Calculated properties

When MnReB8 (space group P2/m) is calculated with DFT (PBEsol), the compression modulus is 291 GPa.

We ran PET-OMat-S (machine-learned potential) on WMoN2 (space group P-6m2) and found that its compression modulus is 354 GPa.